Calculated properties

Ga$_2$O$_3$ in the amorphous phase, O atom (bonded to 3 Ga; 2.72 Å from the defect) at an O vacancy holding two H (charge +2; as one H on metal and a hydroxyl; the missing O was bonded to 3 Ga; nearest metals Ga at 1.8 Å, Ga at 1.9 Å, Ga at 2.3 Å, Ga at 3.0 Å and Ga at 3.7 Å) | DFT-r2SCAN (remark: not checked against measurements; a learned potential made the glass; without the cell's charged background, about 0.2 eV higher per unit of positive charge; with the core hole its sign may differ) | O 1s BE shift (initial state only) vs. mean O BE of the defect-free film: 0.45 eV | O 1s binding energy shift in the initial-state approximation, relative to the same atom without the defect: 0.09 eV
amorphous Ga-Zn oxide (Ga:Zn = 2:1), O atom (bonded to 3 Ga; to 4 Ga without the defect; 3.73 Å from the defect) at interstitial H (charge +1; as a hydroxyl; nearest metals Ga at 2.3 Å, Zn at 2.6 Å, Zn at 2.6 Å, Ga at 3.0 Å and Zn at 3.3 Å) | DFT-r2SCAN (remark: not checked against measurements; a learned potential made the glass; without the cell's charged background, about 0.2 eV higher per unit of positive charge; with the core hole its sign may differ) | O 1s BE shift (initial state only) vs. mean O BE of the defect-free film: -0.46 eV | O 1s binding energy shift in the initial-state approximation, relative to the same atom without the defect: -0.10 eV
non-crystalline In-Zn oxide of metal composition In:Zn = 1:2, O atom (neighbours Zn at 1.94 Å (which has 4 O), Zn at 2.05 Å (5 O), In at 2.18 Å (5 O), In at 2.24 Å (6 O)), pristine, quenched model 5 | DFT-r2SCAN (remark: not checked against measurements; a learned potential made the glass) | O 1s BE shift (initial state only) vs. mean O BE of the defect-free film: -0.08 eV
amorphous oxide with a metal composition of In:Ga:Zn = 2:3:1, O atom (bonded to 1 In and 2 Ga; 3.98 Å from the defect) at an O vacancy (charge 0; the missing O was bonded to 2 In and 2 Ga; nearest metals Ga at 1.6 Å, In at 2.0 Å, In at 2.2 Å, Ga at 2.2 Å and Zn at 3.5 Å) | DFT-r2SCAN (remark: not checked against measurements; a learned potential made the glass; with the core hole its sign may differ) | O 1s BE shift (initial state only) vs. mean O BE of the defect-free film: -0.01 eV | O 1s binding energy shift in the initial-state approximation, relative to the same atom without the defect: -0.07 eV
amorphous In-Ga-Zn oxide (In:Ga:Zn = 1:4:1), O atom (bonded to 1 In and 2 Ga; 2.93 Å from the defect) at an O vacancy (charge 0; the missing O was bonded to 1 In, 2 Ga and 1 Zn; nearest metals Ga at 1.5 Å, Zn at 1.7 Å, Ga at 2.3 Å, In at 2.3 Å and Ga at 3.5 Å) | DFT-r2SCAN (remark: not checked against measurements; a learned potential made the glass; with the core hole its sign may differ) | O 1s BE shift (initial state only) vs. mean O BE of the defect-free film: 0.11 eV | O 1s binding energy shift in the initial-state approximation, relative to the same atom without the defect: 0.07 eV
non-crystalline Ga-Zn oxide of metal composition Ga:Zn = 5:1, O atom (bonded to 3 Ga; to 3 Ga and 1 Zn without the defect; 2.89 Å from the defect) at an O vacancy (charge 0; the missing O was bonded to 3 Ga; nearest metals Ga at 1.6 Å, Ga at 1.7 Å, Ga at 2.1 Å, Zn at 2.8 Å and Ga at 3.0 Å) | DFT-r2SCAN (remark: not checked against measurements; a learned potential made the glass; with the core hole its sign may differ) | O 1s BE shift (initial state only) vs. mean O BE of the defect-free film: 0.36 eV | O 1s binding energy shift in the initial-state approximation, relative to the same atom without the defect: -0.37 eV
amorphous oxide with a metal composition of In:Ga:Zn = 3:1:2, O atom (bonded to 2 In and 2 Zn; to 1 In and 3 Zn without the defect; 2.88 Å from the defect) at an O vacancy (charge +2; the missing O was bonded to 2 In, 1 Ga and 1 Zn; nearest metals In at 1.9 Å, Ga at 2.0 Å, In at 2.6 Å, In at 2.9 Å and Zn at 3.2 Å) | DFT-r2SCAN (remark: not checked against measurements; a learned potential made the glass; includes a lasting rearrangement of the glass; without the cell's charged background, about 0.2 eV higher per unit of positive charge; with the core hole its sign may differ) | O 1s BE shift (initial state only) vs. mean O BE of the defect-free film: 0.17 eV | O 1s binding energy shift in the initial-state approximation, relative to the same atom without the defect: -0.23 eV
non-crystalline In-Zn oxide of metal composition In:Zn = 1:5, O atom (bonded to 4 Zn; 3.95 Å from the defect) at interstitial H (charge +1; as a hydroxyl; nearest metals Zn at 2.3 Å, Zn at 2.4 Å, Zn at 2.6 Å, Zn at 2.7 Å and Zn at 2.8 Å) | DFT-r2SCAN (remark: not checked against measurements; a learned potential made the glass; includes a lasting rearrangement of the glass; without the cell's charged background, about 0.2 eV higher per unit of positive charge; with the core hole its sign may differ) | O 1s BE shift (initial state only) vs. mean O BE of the defect-free film: 0.10 eV | O 1s binding energy shift in the initial-state approximation, relative to the same atom without the defect: 0.01 eV
non-crystalline In-Ga oxide of metal composition In:Ga = 1:2, O atom (bonded to 2 In and 1 Ga; 2.72 Å from the defect) at an O vacancy holding one H (charge +1; as H on metal; the missing O was bonded to 1 In and 2 Ga; nearest metals Ga at 1.8 Å, Ga at 1.9 Å, In at 2.1 Å, Ga at 3.0 Å and Ga at 3.3 Å) | DFT-r2SCAN (remark: not checked against measurements; a learned potential made the glass; without the cell's charged background, about 0.2 eV higher per unit of positive charge; with the core hole its sign may differ) | O 1s BE shift (initial state only) vs. mean O BE of the defect-free film: 0.40 eV | O 1s binding energy shift in the initial-state approximation, relative to the same atom without the defect: 0.13 eV
amorphous oxide with a metal composition of In:Ga:Zn = 10:1:1, O atom (bonded to 2 In and 1 Ga; 2.85 Å from the defect) at an O vacancy holding one H (charge +1; as H on metal; the missing O was bonded to 3 In and 1 Ga; nearest metals Ga at 1.9 Å, In at 2.3 Å, In at 2.5 Å, In at 2.8 Å and In at 3.5 Å) | DFT-r2SCAN (remark: not checked against measurements; a learned potential made the glass; without the cell's charged background, about 0.2 eV higher per unit of positive charge; with the core hole its sign may differ) | O 1s BE shift (initial state only) vs. mean O BE of the defect-free film: 0.31 eV | O 1s binding energy shift in the initial-state approximation, relative to the same atom without the defect: 0.02 eV
non-crystalline In-Ga oxide of metal composition In:Ga = 1:5, O atom (bonded to 1 In and 2 Ga; 3.79 Å from the defect) at an O vacancy (charge 0; the missing O was bonded to 1 In and 2 Ga; nearest metals Ga at 1.3 Å, Ga at 1.8 Å, In at 2.4 Å, Ga at 3.3 Å and Ga at 3.6 Å) | DFT-r2SCAN (remark: not checked against measurements; a learned potential made the glass; with the core hole its sign may differ) | O 1s BE shift (initial state only) vs. mean O BE of the defect-free film: -0.04 eV | O 1s binding energy shift in the initial-state approximation, relative to the same atom without the defect: -0.12 eV
amorphous oxide with a metal composition of In:Ga:Zn = 3:2:1, O atom (bonded to 2 In, 1 Ga and 1 Zn; 3.00 Å from the defect) at interstitial H (charge +1; as a hydroxyl; nearest metals Ga at 2.5 Å, In at 2.6 Å, In at 2.7 Å, In at 2.8 Å and In at 2.8 Å) | DFT-r2SCAN (remark: not checked against measurements; a learned potential made the glass; without the cell's charged background, about 0.2 eV higher per unit of positive charge; with the core hole its sign may differ) | O 1s BE shift (initial state only) vs. mean O BE of the defect-free film: 0.42 eV | O 1s binding energy shift in the initial-state approximation, relative to the same atom without the defect: 0.50 eV
non-crystalline In-Zn oxide of metal composition In:Zn = 2:1, O atom (bonded to 1 In and 3 Zn; 3.42 Å from the defect) at an O vacancy holding one H (charge +1; as H on metal; the missing O was bonded to 3 In; nearest metals In at 1.7 Å, In at 2.0 Å, In at 3.3 Å, Zn at 3.5 Å and In at 3.6 Å) | DFT-r2SCAN (remark: not checked against measurements; a learned potential made the glass; includes a lasting rearrangement of the glass; without the cell's charged background, about 0.2 eV higher per unit of positive charge; with the core hole its sign may differ) | O 1s BE shift (initial state only) vs. mean O BE of the defect-free film: 0.40 eV | O 1s binding energy shift in the initial-state approximation, relative to the same atom without the defect: -0.04 eV
amorphous oxide with a metal composition of In:Ga:Zn = 1:3:6, O atom (bonded to 3 In and 1 Zn; 2.60 Å from the defect) at interstitial H (charge +1; as a hydroxyl; nearest metals Ga at 2.5 Å, Zn at 2.6 Å, In at 3.0 Å, Zn at 3.0 Å and Zn at 3.1 Å) | DFT-r2SCAN (remark: not checked against measurements; a learned potential made the glass; without the cell's charged background, about 0.2 eV higher per unit of positive charge; with the core hole its sign may differ) | O 1s BE shift (initial state only) vs. mean O BE of the defect-free film: 0.06 eV | O 1s binding energy shift in the initial-state approximation, relative to the same atom without the defect: 0.22 eV
non-crystalline Ga-Zn oxide of metal composition Ga:Zn = 1:5, O atom (bonded to 1 Ga and 2 Zn; 2.88 Å from the defect) at an O vacancy holding two H (charge 0; as two H on metals; the missing O was bonded to 4 Zn; nearest metals Zn at 1.6 Å, Zn at 2.1 Å, Zn at 2.1 Å, Zn at 2.7 Å and Zn at 3.5 Å) | DFT-r2SCAN (remark: not checked against measurements; a learned potential made the glass; includes a lasting rearrangement of the glass; with the core hole its sign may differ) | O 1s BE shift (initial state only) vs. mean O BE of the defect-free film: -0.16 eV | O 1s binding energy shift in the initial-state approximation, relative to the same atom without the defect: 0.22 eV
amorphous oxide with a metal composition of In:Ga:Zn = 1:2:1, O atom (bonded to 1 In, 1 Ga and 1 Zn; 3.33 Å from the defect) at an O vacancy (charge 0; the missing O was bonded to 1 In and 2 Ga; nearest metals Ga at 1.5 Å, Ga at 1.8 Å, In at 2.9 Å, In at 2.9 Å and Zn at 3.2 Å) | DFT-r2SCAN (remark: not checked against measurements; a learned potential made the glass; with the core hole its sign may differ) | O 1s BE shift (initial state only) vs. mean O BE of the defect-free film: -0.19 eV | O 1s binding energy shift in the initial-state approximation, relative to the same atom without the defect: -0.28 eV
amorphous oxide with a metal composition of In:Ga:Zn = 1:1:4, O atom (bonded to 1 In and 3 Zn; 3.90 Å from the defect) at an O vacancy with one H 3.6 Å away (charge -1; as H on metal; the missing O was bonded to 2 In and 2 Zn; the metals nearest to the vacant site are In at 1.8 Å, In at 2.1 Å, Zn at 2.3 Å, Zn at 2.4 Å and In at 3.5 Å) | DFT-r2SCAN (remark: not checked against measurements; a learned potential made the glass; it may ionize in a larger cell; metals trap two of the electrons, and in HSE06 such forms are almost never as stable as charge +1; without the cell's charged background, about 0.2 eV higher per unit of positive charge; with the core hole its sign may differ) | O 1s BE shift (initial state only) vs. mean O BE of the defect-free film: 0.34 eV | O 1s binding energy shift in the initial-state approximation, relative to the same atom without the defect: 0.10 eV
non-crystalline Ga-Zn oxide of metal composition Ga:Zn = 1:2, O atom (bonded to 1 Ga and 3 Zn; 2.87 Å from the defect) at interstitial H (charge -1; as a hydroxyl; nearest metals Ga at 2.3 Å, Zn at 2.4 Å, Zn at 2.6 Å, Zn at 2.7 Å and Zn at 3.0 Å) | DFT-r2SCAN (remark: not checked against measurements; a learned potential made the glass; metals trap two of the electrons, and in HSE06 such forms are almost never as stable as charge +1; includes a lasting rearrangement of the glass; without the cell's charged background, about 0.2 eV higher per unit of positive charge; with the core hole its sign may differ) | O 1s BE shift (initial state only) vs. mean O BE of the defect-free film: 0.04 eV | O 1s binding energy shift in the initial-state approximation, relative to the same atom without the defect: 0.26 eV
non-crystalline Ga-Zn oxide of metal composition Ga:Zn = 1:1, O atom (bonded to 1 Ga and 2 Zn; to 2 Ga and 2 Zn without the defect; 3.39 Å from the defect) at interstitial H (charge +1; as a hydroxyl; nearest metals Ga at 2.3 Å, Zn at 2.4 Å, Zn at 2.5 Å, Ga at 2.7 Å and Ga at 2.8 Å) | DFT-r2SCAN (remark: not checked against measurements; a learned potential made the glass; without the cell's charged background, about 0.2 eV higher per unit of positive charge; with the core hole its sign may differ) | O 1s BE shift (initial state only) vs. mean O BE of the defect-free film: 0.33 eV | O 1s binding energy shift in the initial-state approximation, relative to the same atom without the defect: 0.17 eV
amorphous InGaZnO4 of low density (5.24 g/cm³), O vacancy holding one H (charge -1; with two electrons trapped on metals) | DFT-r2SCAN (remark: not checked against measurements; a learned potential made the glass; without the cell's charged background, about 0.2 eV higher per unit of positive charge; with the core hole its sign may differ; some sites may ionize in a larger cell; some sites include a lasting rearrangement of the glass; most sites are probably less stable than at charge +1) | initial-state O 1s BE shift (avg. over O within 4 Å of the defect vs. same atoms without it, avg. of 30 sites): -0.07 eV | lowest of 30 per-site averages of the initial-state O 1s XPS binding energy shift for oxygen within 4 Å of the defect, with respect to the same atoms in its absence: -0.22 eV | initial-state O 1s ⟨E$_B$(with defect) − E$_B$(without defect)⟩ over the same O atoms within 4 Å of the defect (maximum of 30 sites): 0.24 eV
In$_2$O$_3$ in the amorphous phase, O atom (bonded to 4 In; 2.79 Å from the defect) at interstitial H (charge -1; as H on metal; nearest metals In at 2.0 Å, In at 2.1 Å, In at 2.4 Å, In at 2.8 Å and In at 3.3 Å) | DFT-r2SCAN (remark: not checked against measurements; a learned potential made the glass; usually not the lowest form at this charge; without the cell's charged background, about 0.2 eV higher per unit of positive charge; with the core hole its sign may differ) | O 1s BE shift (initial state only) vs. mean O BE of the defect-free film: 0.23 eV | O 1s binding energy shift in the initial-state approximation, relative to the same atom without the defect: -0.04 eV
amorphous In-Ga oxide (In:Ga = 3:1), O atom (bonded to 3 In; to 4 In without the defect; 3.42 Å from the defect) at interstitial H (charge +1; as a hydroxyl; nearest metals In at 2.4 Å, In at 2.6 Å, Ga at 2.8 Å, In at 2.8 Å and In at 3.0 Å) | DFT-r2SCAN (remark: not checked against measurements; a learned potential made the glass; includes a lasting rearrangement of the glass; without the cell's charged background, about 0.2 eV higher per unit of positive charge; with the core hole its sign may differ) | O 1s BE shift (initial state only) vs. mean O BE of the defect-free film: -0.53 eV | O 1s binding energy shift in the initial-state approximation, relative to the same atom without the defect: -0.82 eV
amorphous oxide with a metal composition of In:Ga:Zn = 1:1:2, O atom (bonded to 2 Ga and 1 Zn; 3.19 Å from the defect) at an O vacancy (charge +2; the missing O was bonded to 4 Zn; nearest metals Zn at 2.2 Å, Zn at 2.5 Å, Zn at 2.6 Å, Ga at 3.3 Å and Ga at 3.6 Å) | DFT-r2SCAN (remark: not checked against measurements; a learned potential made the glass; without the cell's charged background, about 0.2 eV higher per unit of positive charge; with the core hole its sign may differ) | O 1s BE shift (initial state only) vs. mean O BE of the defect-free film: 0.34 eV | O 1s binding energy shift in the initial-state approximation, relative to the same atom without the defect: 0.19 eV
amorphous oxide with a metal composition of In:Ga:Zn = 5:1:6, O atom (bonded to 1 In, 1 Ga and 1 Zn; 3.10 Å from the defect) at interstitial H (charge +1; as a hydroxyl; nearest metals Zn at 2.4 Å, Ga at 2.6 Å, Zn at 2.6 Å, Zn at 2.7 Å and In at 2.8 Å) | DFT-r2SCAN (remark: not checked against measurements; a learned potential made the glass; without the cell's charged background, about 0.2 eV higher per unit of positive charge; with the core hole its sign may differ) | O 1s BE shift (initial state only) vs. mean O BE of the defect-free film: 0.51 eV | O 1s binding energy shift in the initial-state approximation, relative to the same atom without the defect: 0.07 eV
non-crystalline In-Zn oxide of metal composition In:Zn = 5:1, O atom (bonded to 4 In; 3.52 Å from the defect) at interstitial H (charge -1; as a hydroxyl; nearest metals Zn at 2.4 Å, In at 2.6 Å, In at 2.6 Å, In at 2.7 Å and In at 2.9 Å) | DFT-r2SCAN (remark: not checked against measurements; a learned potential made the glass; metals trap two of the electrons, and in HSE06 such forms are almost never as stable as charge +1; includes a lasting rearrangement of the glass; without the cell's charged background, about 0.2 eV higher per unit of positive charge; with the core hole its sign may differ) | O 1s BE shift (initial state only) vs. mean O BE of the defect-free film: -0.21 eV | O 1s binding energy shift in the initial-state approximation, relative to the same atom without the defect: -0.06 eV
amorphous oxide with a metal composition of In:Ga:Zn = 1:3:2, O atom (bonded to 1 In, 1 Ga and 1 Zn; 3.45 Å from the defect) at an O vacancy holding one H (charge +1; as H on metal; the missing O was bonded to 2 In and 1 Ga; nearest metals In at 1.9 Å, In at 2.1 Å, Ga at 2.8 Å, Zn at 3.3 Å and Ga at 3.4 Å) | DFT-r2SCAN (remark: not checked against measurements; a learned potential made the glass; without the cell's charged background, about 0.2 eV higher per unit of positive charge; with the core hole its sign may differ) | O 1s BE shift (initial state only) vs. mean O BE of the defect-free film: -0.58 eV | O 1s binding energy shift in the initial-state approximation, relative to the same atom without the defect: -0.01 eV
amorphous oxide with a metal composition of In:Ga:Zn = 2:1:3, O atom (bonded to 1 In, 1 Ga and 1 Zn; 2.69 Å from the defect) at interstitial H (charge +1; as a hydroxyl; nearest metals Zn at 2.3 Å, Zn at 2.5 Å, Zn at 2.5 Å, Zn at 2.6 Å and Ga at 2.8 Å) | DFT-r2SCAN (remark: not checked against measurements; a learned potential made the glass; without the cell's charged background, about 0.2 eV higher per unit of positive charge; with the core hole its sign may differ) | O 1s BE shift (initial state only) vs. mean O BE of the defect-free film: -0.27 eV | O 1s binding energy shift in the initial-state approximation, relative to the same atom without the defect: 0.01 eV